First-principles data

a-InGaZnO<sub>4</sub> at a low density of 5.53 g/cm³, O atom (bonded to 2 In and 2 Zn; 2.81 Å from the defect) at an O vacancy holding one H (charge -1; as H on metal; the missing O was bonded to 1 Ga and 2 Zn; nearest metals Ga at 1.8 Å, Zn at 2.1 Å, Zn at 2.6 Å, In at 2.9 Å and Ga at 3.1 Å) by LAK on r2SCAN geometries (remark: such values missed their lab check; a learned potential made the glass; the structure isn't a minimum in HSE06; it may ionize in a larger cell; metals trap two of the electrons, and in HSE06 such forms are almost never as stable as charge +1; includes a lasting rearrangement of the glass) → C_Q (e²qQ/h) of ¹⁷O -1.80 MHz